Computed values

Within HSE06, parascandolaite (KMgF3) is found to have a calculated smallest direct band-gap energy E_g,dir of 9.91 eV and a bandgap calculated with spin–orbit coupling (SOC) of 9.60 eV. Within r2SCAN+rVV10, C12H8AgF3N2O4S (P-1) is found to have a calculated smallest direct band-gap energy E_g,dir of 2.07 eV. SrAg2SnBr6 (No. 148) was studied in HSE06, where its calculated smallest direct band-gap energy E_g,dir equals 3.74 eV, its bandgap calculated with spin–orbit coupling (SOC) equals 3.57 eV and its calculated lowest direct energy gap with spin–orbit effects equals 3.64 eV. Li2CaTa2O7 (Pnma) was studied in HSE06, where its calculated smallest direct band-gap energy E_g,dir equals 4.56 eV, its bandgap calculated with spin–orbit coupling (SOC) equals 4.53 eV and its calculated lowest direct energy gap with spin–orbit effects equals 4.55 eV. Within r2SCAN+U+rVV10, TlTi2Br6 (No. 12) is found to have a calculated smallest direct band-gap energy E_g,dir of 0.44 eV and a bandgap calculated with spin–orbit coupling (SOC) of 0.37 eV. Na5InS4 (No. 11) was studied in HSE06, where its calculated smallest direct band-gap energy E_g,dir equals 3.06 eV and its bandgap calculated with spin–orbit coupling (SOC) equals 3.05 eV. Li2SrNpBr8 (No. 2) was studied in r2SCAN+rVV10, where its calculated smallest direct band-gap energy E_g,dir equals 1.63 eV and its bandgap calculated with spin–orbit coupling (SOC) equals 1.51 eV. CsCdPuSe3 (No. 63) was studied in HSE06, where its calculated smallest direct band-gap energy E_g,dir equals 2.43 eV. Within HSE06, Li2PbOsCl8 (No. 2) is found to have a calculated smallest direct band-gap energy E_g,dir of 1.47 eV. CaYCuTe2Se (No. 63) was studied in r2SCAN+rVV10, where its calculated smallest direct band-gap energy E_g,dir equals 1.17 eV and its bandgap calculated with spin–orbit coupling (SOC) equals 0.66 eV. Fr3KTe2O8 (No. 164) was studied in r2SCAN, where its calculated smallest direct band-gap energy E_g,dir equals 3.57 eV, its bandgap calculated with spin–orbit coupling (SOC) equals 3.50 eV and its calculated lowest direct energy gap with spin–orbit effects equals 3.50 eV. KNa2PO3S (Cm) was studied in HSE06, where its calculated smallest direct band-gap energy E_g,dir equals 5.68 eV and its bandgap calculated with spin–orbit coupling (SOC) equals 5.41 eV. K5H3S5O14 (No. 12) was studied in HSE06, where its calculated smallest direct band-gap energy E_g,dir equals 5.24 eV and its bandgap calculated with spin–orbit coupling (SOC) equals 5.21 eV. Within r2SCAN+rVV10, Sr6N3HI2 (P-3m1) is found to have a calculated smallest direct band-gap energy E_g,dir of 2.23 eV and a bandgap calculated with spin–orbit coupling (SOC) of 2.22 eV. CsKRuF6 (No. 8) was studied in HSE06, where its calculated smallest direct band-gap energy E_g,dir equals 2.57 eV. SrNi2(PO4)2 (No. 148) was studied in HSE06, where its calculated smallest direct band-gap energy E_g,dir equals 5.62 eV. Within r2SCAN+rVV10, HoBr2Cl (No. 12) (remark: 4f levels left out) is found to have a calculated smallest direct band-gap energy E_g,dir of 4.37 eV. Within HSE06, BaVMo2O8 (P-3m1) is found to have a calculated smallest direct band-gap energy E_g,dir of 1.80 eV. LiCa7Ge3H3 (No. 62) was studied in HSE06, where its calculated smallest direct band-gap energy E_g,dir equals 1.24 eV and its bandgap calculated with spin–orbit coupling (SOC) equals 1.23 eV. Within HSE06, Sr2CePuN4 (No. 10) is found to have a calculated smallest direct band-gap energy E_g,dir of 1.35 eV. Li2HPO4 (No. 31) was studied in HSE06, where its calculated smallest direct band-gap energy E_g,dir equals 7.19 eV and its bandgap calculated with spin–orbit coupling (SOC) equals 7.11 eV. Within HSE06, CsRbNpO4 (No. 107) is found to have a calculated smallest direct band-gap energy E_g,dir of 3.39 eV. MgTiTeO6 (No. 163) was studied in HSE06, where its calculated smallest direct band-gap energy E_g,dir equals 4.29 eV, its bandgap calculated with spin–orbit coupling (SOC) equals 4.24 eV and its calculated lowest direct energy gap with spin–orbit effects equals 4.29 eV. RbMgAcCl6 (No. 163) was studied in r2SCAN+rVV10, where its calculated smallest direct band-gap energy E_g,dir equals 5.80 eV and its bandgap calculated with spin–orbit coupling (SOC) equals 5.76 eV. Within HSE06, CaPtO3 (No. 148) is found to have a calculated smallest direct band-gap energy E_g,dir of 3.46 eV, a bandgap calculated with spin–orbit coupling (SOC) of 3.42 eV and a calculated lowest direct energy gap with spin–orbit effects of 3.45 eV. Rb3LiPb4 (No. 63) was studied in HSE06, where its calculated smallest direct band-gap energy E_g,dir equals 0.84 eV, its bandgap calculated with spin–orbit coupling (SOC) equals 0.65 eV and its calculated lowest direct energy gap with spin–orbit effects equals 0.79 eV. Within HSE06, K2HgBrCl3 (No. 166) is found to have a calculated smallest direct band-gap energy E_g,dir of 3.87 eV, a bandgap calculated with spin–orbit coupling (SOC) of 3.75 eV and a calculated lowest direct energy gap with spin–orbit effects of 3.75 eV. CsAu2PS4 (No. 23) was studied in HSE06, where its calculated smallest direct band-gap energy E_g,dir equals 2.77 eV, its bandgap calculated with spin–orbit coupling (SOC) equals 2.54 eV and its calculated lowest direct energy gap with spin–orbit effects equals 2.62 eV. Within HSE06, In2Se5 (No. 15) is found to have a calculated smallest direct band-gap energy E_g,dir of 1.90 eV and a bandgap calculated with spin–orbit coupling (SOC) of 1.83 eV. Within HSE06, Ba2InPbP (P21/m) is found to have a calculated smallest direct band-gap energy E_g,dir of 0.55 eV, a bandgap calculated with spin–orbit coupling (SOC) of 0.13 eV and a calculated lowest direct energy gap with spin–orbit effects of 0.56 eV. Within HSE06, Rb2Sc2PaTe6 (No. 12) is found to have a calculated smallest direct band-gap energy E_g,dir of 2.04 eV. Eu2GeO4(CO3) (No. 2) was studied in HSE06, where its calculated smallest direct band-gap energy E_g,dir equals 2.81 eV.